[LDA] V3Mo2Rh (110) surface (space group P4/mmm, No. 123), t_film = 6.4 Å: calculated bandgap = 0.00 eV